Within PBEsol, AgLuS2 (space group R-3m) is found to have an enthalpy of formation of -1.3 eV atom⁻¹.

Within PET-OMat-S (machine-learned potential), Cu3Pd3C2 (space group R32) is found to have an enthalpy of formation of 0.3 eV atom⁻¹.

Mg3Hg4Se7 (space group R3m) (R3m order with 43% unlike pairs) was studied in SevenNet-0 (machine-learned potential), where its enthalpy of formation equals -0.6 eV atom⁻¹.

Within r2SCAN, Co4PtAl3 (space group P4mm) is found to have an enthalpy of formation of -0.3 eV atom⁻¹.

SrCaMgIn7 (space group P-4m2) was studied in PET-OMat-S (machine-learned potential), where its enthalpy of formation equals -0.3 eV atom⁻¹.

Within MACE-MPA-0 (machine-learned potential), CaMgPH (space group P63mc) is found to have an enthalpy of formation of -0.8 eV atom⁻¹.

Pb3Sn2CdTe6 (space group C2/m) was studied in BEEF-vdW (remark: doubtful: it includes the strain energy of another functional's geometry), where its enthalpy of formation equals -0.3 eV atom⁻¹.

SrCaPt6Ga4 (space group P6/mmm) was studied in PET-MAD-S 1.6 (machine-learned potential), where its enthalpy of formation equals -0.9 eV atom⁻¹.